Computed values

Task: estimate the r²SCAN result for the (111) face of half-Heusler TbNiSb (F-43m, No. 216) (outermost layer Sb, subsurface Ni).
Answer: vacuum work function 5.06 eV

Experiment gives TiO2 (rutile, P42/mnm) an electron affinity of 3.9 eV (approximate).
Task: estimate the r²SCAN result for the (101) surface of rutile TiO2 (P42/mnm) (ending in O over Ti, from the bulk band edges).
Answer: electron affinity 4.73 eV

Q: What does r²SCAN give for a dilute Te dopant in CaPd2P2 (I4/mmm, No. 139) (remark: it replaces P)?
A: The E_sol at the solubility limit is 1.83 eV and the ΔV on adding the solute is 18.5 Å³ per solute atom.

Q: What does r2SCAN+U give for the point defect v_Ba× in barium chromate(V) (C2, No. 5) (4c site (0.21, 0.98, 0.62), under Ba-rich conditions)?
A: The net moment change is -2 μB.

Q: What does HSE06 give for Ga vacancy in Ca3Ga2N4 (C2/c) (remark: further charges may be stable)?
A: The triple donor level (+3/+2) above Ev is 0.84 eV, the triple donor level (+3/+2) below Ec is 2.34 eV, the transition level (+2/-2) above Ev is 0.97 eV, the transition level (+2/-2) below Ec is 2.21 eV, the triple acceptor level (-2/-3) above Ev is 0.98 eV and the triple acceptor level (-2/-3) below Ec is 2.20 eV.

Task: estimate the r2SCAN+rVV10 with HSE06 band edges result for the point defect v_Te in CdZnTe2 (Cm, No. 8) (lattice site 2a (0.44 0 0.79), growth environment most favourable for its incorporation).
Answer: formation energy (EF = Eg/2) 1.47 eV

Task: estimate the r²SCAN result for the (100) face of Nd2NCl3 (Pbcn, No. 60) (outermost layer Cl, subsurface Nd).
Answer: surface formation energy 0.35 J m⁻²

Task: estimate the HSE06 result for the point defect N_O in normal spinel magnesium aluminum oxide.
Answer: emission linewidth at 300 K for electron capture by the 0 charge state 0.87 eV

Task: estimate the r2SCAN+rVV10 result for AuAsSe (Cm).
Answer: energy of exfoliation 28.6 meV/Å², per-atom exfoliation energy 164 meV/atom and vacuum level shift ΔE_vac across the layer 0.11 eV

Task: estimate the r2SCAN with HSE06 band edges result for N on O's site in CaC2O4 (Pmna) (site 8i at 0.18 0.05 0.39, in the growth that favours it most).
Answer: formation energy (EF = Eg/2) 3.13 eV

Task: estimate the r²SCAN result for the (021) face of EuAuIn2 (Cmcm, No. 63) (outermost layer Eu, subsurface In).
Answer: surface formation energy 0.78 J m⁻²

Task: estimate the r²SCAN result for the (100) surface of SrMg4Pd (Pmma) (ending in half a plane of Mg over Mg and SrMgPd).
Answer: perpendicular relaxation of the outermost magnesium atoms away from the slab's central plane -0.10 angstrom

Q: What does r²SCAN give for the (01-11) face of LiYbCu2P2 (P-3m1, No. 164) (outermost layer a half-occupied layer of Li, subsurface Cu)?
A: The m_loc of the uppermost Yb sites is 0.36 μB.

Task: estimate the r2SCAN with HSE06 band edges result for the point defect O_F in Ba(PF6)F (P-1, No. 2) (lattice site 2i, frac. coords [0.4, 0.69, 0.25]).
Answer: number of singly occupied orbitals in the +1 charge state 0.00, number of singly occupied orbitals in the 0 charge state 1 and number of singly occupied orbitals in the -1 charge state 0.00

Task: estimate the r²SCAN result for the (0001) surface of LaIr3Si7 (R-3c) (ending in half a plane of La over 3 Si).
Answer: surface formation energy 1.70 J m⁻²

Task: estimate the r²SCAN result for the (111) face of TiMnFeGe (F-43m, No. 216) (outermost layer Ti, subsurface Fe and, on the other side, outermost layer Mn, subsurface Ge).
Answer: mean surface energy γ 1.71 J m⁻² and directionally averaged mean tensile surface stress f 2.3 N/m

Task: estimate the r²SCAN result for the point defect v_La× in La6Pd13Zn4 (Im-3m, No. 229) (at the La-rich extreme).
Answer: unrelaxed defect formation energy 3.85 eV and net moment change 0.0 μB

Task: estimate the r2SCAN+U+rVV10 result for CrIrCl6 (C2, No. 5).
Answer: distance to the convex hull 5 meV/atom, density 4.30 g/cc and formation energy E_f calculated with spin–orbit coupling (SOC) -1.057 eV per atom

Q: What does r²SCAN give for a neutral Zr vacancy in Zr6Rh7Al16 (Fm-3m) (Zr-rich)?
A: The unrelaxed defect formation energy is 3.60 eV and the net moment change is -1.9 μB.

Q: What does HSE06 give for the (110) face of HgCd3Te4 (I-42m, No. 121) (outermost layer Cd2Te2, subsurface HgCdTe2, from the bulk band edges)?
A: The electron affinity is 4.43 eV.

Task: estimate the r²SCAN result for the (011) face of ErRh3Si2 (Imma, No. 74) (outermost layer a half-occupied layer of Rh, subsurface Er).
Answer: perpendicular relaxation of the outermost rhodium atoms away from the slab's central plane -0.05 angstrom

Task: estimate the r²SCAN result for the (100) face of InNbF6 (Fm-3m, No. 225) (outermost layer F, subsurface InNbF4, from the bulk band edges).
Answer: electron affinity 4.07 eV

Task: estimate the r2SCAN+rVV10 result for a random mixed crystal of GaInSb (Ga fraction 0.489) (F-43m, No. 216).
Answer: cell volume per atom 31.5 Å³/atom

Task: estimate the r2SCAN with HSE06 band edges result for the point defect Nb_i in scheelite lutetium niobate.
Answer: number of singly occupied orbitals in the -1 charge state 0.00